Within RPBE//rev-vdW-DF2, COOH* dissociation to CO2* + H* at the (100) surface of iridium is found to have an activation barrier from the adsorbed reactant of 1.16 eV.